Pa3Sb4 [I-43d], under uniaxial strain of -1% in the [110] direction
functional: r2SCAN
volume: 27 Å³/atom

V6SnSb [Pm-3]
functional: LDA
density of states within about 0.2 eV of the Fermi level: 0.998 states/eV per atom